* RbP5 (space group Pmc21, no. 26): r2SCAN+rVV10 mean Bader charge (Rb) 0.80 e, mean Bader charge (P) -0.16 e
* IrMg4La (space group Pmma, no. 51): DFT-r2SCAN mean Bader charge (La) 1.09 e, mean Bader charge (Mg) 0.88 e, mean Bader charge (Ir) -4.61 e
* SrAg2InGe (space group Imm2): DFT-r2SCAN absorption of a small sphere in water (400 to 700 nm) 14 μm²/μm³, absorption of a small sphere in water (700 to 1350 nm) 7.3 μm²/μm³
* ordered KI0.25Cl0.75 (space group Cmmm, no. 65): r2SCAN+rVV10 shifted to the HSE06 gap onset of direct absorption at 1 per μm 5.59 eV, theoretical onset above band gap 0.36 eV, onset of direct absorption at 10 per μm 6.64 eV, direct absorption at 589 nm 0.00 per μm, efficiency of an ideal solar cell 0.5 μm thick by direct absorption 0.0 %
* SrSb2S4 (space group Cmcm): r2SCAN+rVV10 electron mass (along a) 0.17 m_e, electron mass (along b) 0.23 m_e, electron mass (along c) 0.61 m_e
* InTe3 (space group Cmcm, no. 63): r2SCAN+rVV10 states at the Fermi level 0.35 per eV per atom
* Zn2SeS (space group R3m): DFT-r2SCAN field gradient Vzz (Se) 2.71 ×10²¹ V/m², field gradient's asymmetry (Se) 0.00, field gradient Vzz (S) -1.08 ×10²¹ V/m², field gradient's asymmetry (S) 0.00, quadrupole coupling size (S) 1.81 MHz, highest NQR line (S) 0.904 MHz
* Ti2CoTe4 (space group C2/m, no. 12): DFT-r2SCAN electrons per atom (filled shells, Te 5p) 4.5, band centre from the Fermi level (filled shells, Te 5p) -3.32 eV
* PbTiSiO5 (space group C2/c): DFT-r2SCAN mean Bader basin volume (Pb) 19.9 Å³, mean Bader basin volume (Ti) 6.9 Å³, mean Bader basin volume (Si) 2.9 Å³, mean Bader basin volume (O) 13.9 Å³
* IrNb2Ta (space group P42/mmc, no. 131): DFT-r2SCAN (remark: metallic, and in good metals electrons carry most of the heat) electronic thermal conductivity by Wiedemann Franz at 300 K 30 W/(m K), bulk over shear modulus 2.04, longitudinal sound speed 5.43 km/s, transverse sound speed 2.95 km/s, mean sound speed 3.30 km/s, Debye temperature 381 K, minimum lattice thermal conductivity 0.95 W/(m K)
* Ga3YSr (space group Cmcm, no. 63): DFT-r2SCAN mean interband ε2 from 800 to 2500 nm 20
* Pb2LiRbCl6 (space group R3, no. 146): r2SCAN shifted to the HSE06 gap+SOC refractive index at 589 nm (across c) 2.02, refractive index at 589 nm (along c) 2.01
* CrMgB14 (space group Imma, no. 74): DFT-r2SCAN electrons per atom (filled shells, Cr 3d) 4.9, band centre from the Fermi level (filled shells, Cr 3d) -3.00 eV, electrons per atom (filled shells, B 2p) 2.4, band centre from the Fermi level (filled shells, B 2p) -6.30 eV
* Sr3GeO (space group Imma, no. 74): r2SCAN+rVV10 density 4.60 g/cm³
* PdBa2Br6 (space group P21/c, no. 14): r2SCAN+rVV10 shifted to the HSE06 gap theoretical onset above band gap 0.05 eV, onset of direct absorption at 10 per μm 2.42 eV, direct absorption at 589 nm 0.00 per μm, efficiency of an ideal solar cell 0.5 μm thick by direct absorption 9.0 %
* Sn2NaRbAs2 (space group P3m1, no. 156): r2SCAN+SOC valence spin splitting 48 meV, conduction spin splitting 9 meV, conduction spin splitting coefficient α 0.58 eV Å